Computed values

Formula  Space group  Case  Functional  Frequency below which heat is carried (50%) [cm-1]  Frequency below which heat is carried (90%) [cm-1]
MoDyB4  Pbam  600 K  DFT-r2SCAN  79  203
HfBa4O6  R-3c  300 K  DFT-r2SCAN  45  187
dicobalt germanide (Co2Ge)  Pnma  600 K  DFT-r2SCAN  85  216
TiPN3  Amm2  300 K  DFT-r2SCAN  151  400
hexagonal-diamond germanium  P63/mmc  600 K  DFT-r2SCAN  62  143
double perovskite ScNaCs2F6  -  300 K  DFT-r2SCAN  33  136
briartite (FeCu2GeS4)  -  600 K  DFT-r2SCAN  41  77
WIn2O6  P42/mnm  300 K  DFT-r2SCAN  64  159
ErAl3(BO3)4  R32  at 600 K  DFT-r2SCAN  125  361
zinc tantalate (ZnTa2O6)  Pbcn  600 K  DFT-r2SCAN  55  295
Ca3BiAs  Pmmn  at 300 K  r²SCAN+rVV10  51  172
ScAgTe2O8  Cmmm  600 K  DFT-r2SCAN  73  248
kotoite (trimagnesium diborate)  -  600 K  DFT-r2SCAN  131  282
NbYCa2O6  P21/c  300 K  DFT-r2SCAN  67  249
Cd2K2OSe2  C2/m  300 K  r²SCAN+rVV10  31  106
BaMn2(P2O7)2  P-1  at 600 K  r²SCAN+U  78  399
ZnAl4S7  Pmn21  at 600 K  r²SCAN+rVV10  39  175
YLaO2Se  P21/m  600 K  DFT-r2SCAN  58  324
AuSbO4  Cc  at 600 K  DFT-r2SCAN  60  148
MgVO2  Fd-3m  at 300 K  r²SCAN+U  92  240
sodium hexafluoroplatinate(IV) (Na2PtF6)  P321  300 K  DFT-r2SCAN  26  52
cubic lanthanum(III) oxide  Ia-3  600 K  DFT-r2SCAN  42  103
TiFeAl2  F-43m  at 600 K  DFT-r2SCAN  117  192
V2NaKO6  C2/c  300 K  DFT-r2SCAN  69  760